Compound	Method	Remark	Segregation energy of the defect from the CuAl2 lattice interior (negative = trapped at the boundary) [eV]
diffusion of the interstitial O along the (112)[1-10] symmetric tilt grain boundary in θ-CuAl2	DFT (PBEsol)	not checked against measurements	-0.15